According to rev-vdW-DF2, the reaction Ti(N(CH3)2)* + H* → Ti* + HN(CH3)2* on Si/Ti-terminated C54-TiSi2(131) (axes a < b < c) has a r(Ti···C) of the scissile bond in the transition structure of 2.67 angstrom, a N-H bond length in the transition state (forming bond) of 1.45 angstrom, a magnitude of the imaginary vibrational wavenumber at the saddle point, slab kept rigid of 1097 cm-1, a Q_ads^TS (Bader, net) of 0.47 e and a ZPE difference between transition state and initial state of -0.03 eV.